Computed values

When LaCu(SO4)2 [P-3m1] is calculated with r2SCAN + spin-orbit coupling, the band gap E_g including spin-orbit coupling (r2SCAN) is 1.28 eV.

We ran DFT-r2SCAN on Y4NiRh3 [Pmmm] and found that its optical dielectric constant (real part, 633 nm) is -4.5 and its imaginary part of the dielectric constant at a wavelength of 633 nm is 9.5.

When CsGaUO2(PO4)2 [P-1] is calculated with DFT-r2SCAN, the mean atoms-in-molecules (AIM) basin volume for Cs is 37.9 Å³, the mean atoms-in-molecules (AIM) basin volume for Ga is 8.7 Å³, the mean atoms-in-molecules (AIM) basin volume for U is 14.5 Å³, the mean atoms-in-molecules (AIM) basin volume for P is 2.8 Å³ and the mean atoms-in-molecules (AIM) basin volume for O is 17.3 Å³.

We ran DFT-r2SCAN on Y2RhAs [Amm2] and found that its As 4p orbital occupancy per atom is 3.9 and its arsenic 4p band centre (filled states only, Fermi level at zero) is -3.09 eV.

We ran r2SCAN+rVV10 on Ba8BiAs3I4 [R-3m] and found that its nearest-neighbour bond length d(Ba–As) is 3.27 Å, its nearest-neighbour bond length d(Ba–Bi) is 3.39 Å and its nearest-neighbour bond length d(Ba–I) is 3.62 Å.

When Fe4Ni [Fmmm] is calculated with DFT-r2SCAN, the avg. Bader charge (Fe) is 0.07 e and the avg. Bader charge (Ni) is -0.27 e.

When SrGa2Sb2O7 [R32] is calculated with DFT-r2SCAN, the in-plane electron effective mass m*_ab is 0.63 mₑ.

We ran DFT-r2SCAN on ZrPdZn2 [Pmmn] and found that its reflectivity at 450 nm is 49 %, its reflectivity at 550 nm is 51 %, its reflectivity at 633 nm is 53 % and its reflectivity at 650 nm is 52 %.

When La2Ni2Ge [Immm] is calculated with DFT-r2SCAN, the shear modulus is 24.7 GPa, the Young's modulus of elasticity is 67.7 GPa, the Poisson's ratio σ is 0.37, the density ρ is 7.69 g/cc, the bulk modulus is 86.2 GPa and the universal anisotropy factor A_U is 0.93.

When HfZrNb4 [F-43m] is calculated with DFT-r2SCAN, the heat of formation is 0.06 eV atom⁻¹.

We ran DFT-HSE06 on C16H13Br4N [P-1] and found that its theoretical minimum direct band gap is 3.44 eV and its theoretical E_gap with SO coupling is 3.39 eV.

When Sr2CaPt4Ge3 [P-4m2] is calculated with DFT-r2SCAN, the density of electronic states at ε_F is 0.53 per eV per atom.

We ran DFT-r2SCAN on LaPt2In [R-3m] and found that its ρλ product along the least favorable axis is 20.8 ×10⁻¹⁶ Ω m².

We ran DFT-r2SCAN on Hf2MoFe5B2 [P4/mbm] and found that its plasma frequency ω_p is 1.90 eV, its √⟨v_F²⟩ is 2.38 ×10⁵ m/s, its figure of merit ρ_0λ is 34.8 ×10⁻¹⁶ Ω m², its lowest plasma frequency ω_p is 1.29 eV, its max. plasma freq. is 2.74 eV and its figure of merit ρλ along the optimal transport axis is 17.2 ×10⁻¹⁶ Ω m².

When RbZn2(BO3)Cl2 [R32] is calculated with DFT-r2SCAN, the linear pressure coefficient of E_g is 62.8 meV/GPa, the theoretical dE_g/d ln V is -1.73 eV, the theoretical dE_g^dir/d ln V is -1.31 eV and the bulk modulus is 27.6 GPa.

We ran DFT-r2SCAN on YAg2Al2 [P4/nmm] and found that its theoretical energy gap is 0.00 eV.